First-principles data

DD-RSH-CAM gives platinum in an interstitial position (Pt_i) in WO3 [P21/c, No. 14] (remark: a lower state may be missing; spin-orbit coupling matters here, and is left out; less sure for a partly filled d or f shell; this method missed its lab check) an ε(4+/2+) − Ev of 2.16 eV and an Ec − ε(4+/2+) of 1.70 eV. r²SCAN ΔSCF gives sulfur substituting for oxygen neighboring nitrogen substituting for oxygen (S_O–N_O) in β-Ga2O3 (charge +3, on the O site with 3 Ga at 1.84 to 1.94 Å, atom: O with 1 S at 1.66 Å and 2 Ga at 1.93 to 2.26 Å, 1.7 Å from the defect) (remark: such values missed their lab check) an O 1s core-level shift relative to the same site in the perfect crystal of 2.56 eV, a ΔEB(O 1s) relative to the perfect-crystal O site average of 2.34 eV, an initial-state component of the oxygen 1s XPS chemical shift, referenced to the same crystallographic site in the defect-free host of 2.81 eV and a final-state term of the O 1s CLS (referenced to the equivalent site in the defect-free bulk) of -0.25 eV. HSE06 on r²SCAN geometries predicts that H_i at the Ga-terminated core of the 30° Shockley partial in GaP [F-43m, No. 216] (Burgers vector 1/6⟨112⟩, line along ⟨110⟩, glide plane (111), core structure: glide set, with its core atoms paired along the line, one defect per 15.4 Å of line) (remark: not checked against measurements) has a thermodynamically stable defect charge state at the core, midgap Fermi level of 1 e, an equilibrium charge state q in the bulk for EF = E_VBM + Eg/2 of 1 e and a charge transition level ε(+1/-1) in the bulk, relative to the VBM of 1.30 eV. DD-r²SCAN gives a zinc–selenium divacancy (V_Zn–V_Se) in ZnSe (lowest formation energy configuration for each q) (remark: not checked against measurements) an ε(+/0) − Ev of 0.21 eV, a pressure dependence of the (+1/0) level above EV, d(ET − EV)/dP of -30 meV/GPa and a d(EC − ET)/dp, +1/0 level of 100 meV/GPa. HSE06 predicts that fluorine in an interstitial position neighboring a substitutional selenium dopant (F_i–Se_Si) in Si (lowest formation energy configuration for each q) has a Fermi level above EV at which the stable charge state changes between +1 and 0, for a hydrostatic volume change of -1.5% of 1.065 eV, a Fermi level above EV at which the stable charge state changes between +1 and 0, for a hydrostatic volume change of +1.5% of 1.100 eV and a thermodynamic transition level (+1/0) relative to the valence band maximum, uniaxial stress along [110] giving -1% strain, energetically preferred orientation of 0.999 eV. r²SCAN+rVV10//rev-vdW-DF2 predicts that RuCl2(CO)3* → RuCl2(CO)2* + CO* on Al-terminated RuAl(100) with 14.9 preadsorbed Al atoms/nm² (slab area 1.07 × 10⁻¹⁴ cm² per cell) (remark: the same calculation in rev-vdW-DF2 missed its lab check on clean surfaces' barriers; the layer is metastable; only an estimate, as no saddle converged; further bonds break past the saddle) has an apparent activation energy relative to the gas-phase reactant of -4.01 eV and a change in transition-state energy from the clean surface, with both energies relative to the gas of -0.10 eV. HSE06 ΔSCF on r²SCAN geometries gives Hf on Si's site next to a vacancy of N in β-Si3N4 [P63/m] (charge -1, on the N site with 3 Si at 1.73 Å, atom: Si with 3 N at 1.78 to 1.81 Å, 1.7 Å from the defect) (remark: such values missed their lab check; the frozen core may make Si's shifts 10 to 20% too large) a Si 2p core-level shift (CLS) referenced to the ideal bulk crystal of -1.99 eV. optB88-vdW//rev-vdW-DF2 predicts that RhCl3 adsorbed on Rh(111) with a precoverage of 7.9 NH nm⁻² (slab area 1.01 × 10⁻¹⁴ cm² per cell) (remark: the same calculation in rev-vdW-DF2 missed its lab check on clean surfaces) has a ΔE_ads (negative for stable adsorption) of -3.85 eV.